| Formula | Space group | System | Functional | Result |
|---|---|---|---|---|
| MgZnO2 | P3m1 | N at the O position (N_O) (next to 3 Mg and 1 Zn), 1 in 16 | LDA | net spin moment of the cell 1 μB; largest spin moment on one atom 0.717 μB |
| LaIrGe3 | I4mm | - | r2SCAN | density of states within about 0.2 eV of the Fermi level 0.288 states/eV per atom |
| 3C-SiC | - | (110) face, 9.3 Å film, hydrogen-capped | MS2 | electron affinity 3.0 eV |
| LiScTe2 | R3m | (11-20) face, 4.6 Å film | SevenNet-0 (machine-learned potential) | surface energy 0.1 J/m² |
| TiVTe4 | P2/m | sheet, 2 layers | rVV10 | density of states within about 0.2 eV of the Fermi level 0.564 states/eV per atom; spin polarisation near the Fermi level 50.29 %; largest spin moment on one atom 1.353 μB |
| L11 NiCu | R-3m | (11-20) face, 6.2 Å film | PBEsol | mean distance to the nearest neighbour 2.394 Å; distance between the film's outermost nuclei 4.919 Å; shortest distance between two atoms 2.336 Å |
| GaAl2As2P | P3m1 | neutral As-on-Al antisite (next to 3 As and 1 P), 24-atom cell | HSE06 | calculated widest gap near the Fermi level 0.225 eV; calculated gap between filled and empty levels 0.225 eV |
| In3SbP2 | I-4m2 | - | PET-OMat-S (machine-learned potential) | bulk modulus 48 GPa |
| Ta3Se2S2 | Cm | - | MACE-MPA-0 (machine-learned potential) | shear modulus (Hill average) 59.52 GPa; Young's modulus (Hill average) 151.4 GPa; highest zone-centre vibration of the computed cell 336.2 cm⁻¹ |
| α-TeO2 | P41212 | (001) face, 9.3 Å film | HSE06 | ionization potential 6.1 eV |
| TaTi3Si4 | Pmmm | - | PBE | lattice constant a 3.595 Å; lattice constant b 4.407 Å; lattice constant c 7.569 Å |
| SnGeN2 | Ima2 | (010) surface, 3.8 Å film | optB88-vdW | surface energy 1.1 J/m² |